Calculated properties

According to r2SCAN meta-GGA, the rubidium lanthanum oxide Rb5LaO4 (Pmmn, No. 59) has a net magnetic moment μ of 0.00 μB/atom.
At the r2SCAN+rVV10 level, lithium magnesium nitride (R-3m, No. 166) shows a net magnetic moment μ of 0.00 μB/atom.
According to r2SCAN meta-GGA, InNbS2 (R-3m) has a net magnetic moment μ of 0.00 μB/atom.
At the r2SCAN meta-GGA level, intermetallic Hf3Nb4Pt (P4mm, No. 99) (remark: the magnetic order is undecided) shows a net magnetic moment μ of 0.00 μB/atom.
At the r2SCAN meta-GGA level, intermetallic TiCu5 (F-43m, No. 216) shows a net magnetic moment μ of 0.00 μB/atom.
According to r2SCAN meta-GGA, the calcium platinum silicide CaPtSi (P213, No. 198) has a net magnetic moment μ of 0.00 μB/atom.
At the r2SCAN+rVV10 level, Ba3SbCl3 (Pm-3m, No. 221) shows a net magnetic moment μ of 0.00 μB/atom.
At the r2SCAN+rVV10 level, BaCN2 (R-3c) shows a net magnetic moment μ of 0.00 μB/atom.